Calculations on a Zr atom (bonded to 3 N and 5 C) of intact adsorbed ZrCp(NMe2)3 on clean Rh(111) surface (1.01 nm⁻² coverage) with r2SCAN+rVV10 yield a Zr-N bond length (min) of 2.19 Å, a length of the longest zirconium–nitrogen bond of 2.20 Å, a Zr-C bond length (min) of 2.64 Å, a length of the longest zirconium–carbon bond of 2.67 Å and a height along the surface normal, measured from the adsorbate-free slab's topmost heavy atom of 2.7 Å.
Calculations on a Zr atom (bonded to 4 N, and to N of the surface) of intact adsorbed Zr(NMe2)4 on NH2/NH-terminated a-Si3N4 (4.3 NH2 nm⁻², 4.3 NH nm⁻²) (0.86 nm⁻² coverage) with r2SCAN+rVV10 (remark: one small patch, and a learned potential made the glass; the surface is metastable, as it has a lower form; partly dissociated, with a bond stretched by over 18%; a bond of the surface opens) yield a Zr-N bond length (min) of 2.04 Å, a length of the longest zirconium–nitrogen bond of 2.45 Å, an adsorbate–surface Zr–N bond length of 2.39 Å and a height along the surface normal, measured from the adsorbate-free slab's topmost heavy atom of 1.5 Å.